Calculated properties

crystal, symmetry, system, method, remark, formation energy [eV]
ordered Sc0.5Al0.5N, Pmc2_1, "neutral aluminum monovacancy (V_Al), Al-rich", r²SCAN, -, 8.18
CdAl4P4Se, R3m, "neutral cadmium monovacancy (V_Cd), Cd-rich", r²SCAN, -, 2.64
intermetallic Nb3WIr4, Pmmm, "neutral niobium monovacancy (V_Nb), site 1a at 0 0 0, Nb-rich", r²SCAN, -, 2.91
Ti2ZnN (titanium zinc nitride), P6_3/mmc, "neutral nitrogen monovacancy (V_N), N-rich", r²SCAN, -, 5.03
CuMg2InS4, I-42m, "neutral S vacancy, S-rich", r²SCAN, -, 3.16
orthorhombic CuGeO3, Pmma, "neutral Ge vacancy, Ge-rich", r2SCAN+rVV10, -, 7.92
TiSn7O16 (titanium tin oxide), Immm, "neutral titanium monovacancy (V_Ti), Ti-rich", r²SCAN, -, 16.27
ordered Mg0.5Zn0.5SiAs2, I-4, "neutral arsenic monovacancy (V_As), As-rich", r²SCAN, -, 2.78
Sc2Zr2N3 (scandium zirconium nitride), C2/m, "neutral nitrogen monovacancy (V_N), site 2a at 0 0 0, N-rich", r²SCAN, -, 4.33
intermetallic Ta3Ga2, P4/mbm, "neutral gallium monovacancy (V_Ga), Ga-rich", r²SCAN, -, 3.22
hexagonal La2O3, P-3m1, "neutral O vacancy, site 1a at 0 0 0, O-rich", r²SCAN, -, 6.60
Zn2Ge3O8, P4_332, "neutral zinc monovacancy (V_Zn), Zn-rich", r²SCAN, -, 7.33
6H-zinc monosulfide, P6_3mc, "neutral zinc monovacancy (V_Zn), site 2b at 1/3 2/3 0.83, Zn-rich", r²SCAN, -, 4.65
ordered GeSe0.875S0.125, P-1, "neutral sulfur monovacancy (V_S), S-rich", r2SCAN+rVV10, -, 2.52
HgCdSe2, Pmn21, "neutral Se vacancy, site 2a at 0 0.08 0.62, Se-rich", r2SCAN+rVV10, -, 1.70
BiSb2Te3, P-3m1, "neutral tellurium monovacancy (V_Te), site 2d at 1/3 2/3 0.06, Te-rich", r2SCAN+rVV10, -, 1.63
Sr8Cu3In4N5, Immm, "neutral Sr vacancy, site 8l at 0 0.35 0.21, Sr-rich", r²SCAN, -, 2.70
V3S4, P63/m, "neutral S vacancy, site 6h at 0.36 0.31 0.25, S-rich", r²SCAN, -, 3.32
intermetallic La2Rh7, R-3m, "neutral lanthanum monovacancy (V_La), site 6c at 0 0 0.35, La-rich", r²SCAN, -, 4.43
Tl9SmTe6 (thallium samarium telluride), I4/m, "neutral thallium monovacancy (V_Tl), site 2a at 0 0 0, Tl-rich", r2SCAN+rVV10, -, 0.80
CaAlTaO5 (calcium aluminum tantalum oxide), C2/c, "neutral oxygen monovacancy (V_O), site 8f at 0.19 0.44 0.91, O-rich", r²SCAN, -, 6.55
intermetallic Hf6Pd7Ga16, Fm-3m, "neutral hafnium monovacancy (V_Hf), Hf-rich", r²SCAN, -, 1.62
ordered Ga0.5Al0.5Sb, I-42d, "neutral gallium monovacancy (V_Ga), Ga-rich", r2SCAN+rVV10, -, 2.70
CaNi2Si (calcium nickel silicide), P6_3/mmc, "neutral nickel monovacancy (V_Ni), Ni-rich", r²SCAN, -, 0.93
Fe5Si2B, I4/mcm, "neutral silicon monovacancy (V_Si), Si-rich", r²SCAN, ends as Fe on Si's site beside a vacancy of Fe, 1.59
ordered CdTe0.75Se0.25, P-43m, "neutral selenium monovacancy (V_Se), Se-rich", r2SCAN+rVV10, -, 3.08
corundum-type Mg4Ta2O9, -, "neutral oxygen monovacancy (V_O), site 6f at 0.29 0 0.25, O-rich", r²SCAN, -, 6.44
α-manganese(IV) fluoride, -, "neutral fluorine monovacancy (V_F), site 16f at 0.03 0.36 0.8, F-rich", r2SCAN+U, -, 1.66
ScZn2Sn, P4/mmm, "neutral Zn vacancy, Zn-rich", r²SCAN, -, 0.79
intermetallic Fe3Al13, R3c, "neutral iron monovacancy (V_Fe), Fe-rich", r²SCAN, -, 2.15
SrY2Si3O10, P-1, "neutral strontium monovacancy (V_Sr), Sr-rich", r²SCAN, -, 11.06
ZnAlPS, R3m, "neutral Zn vacancy, Zn-rich", r²SCAN, -, 3.62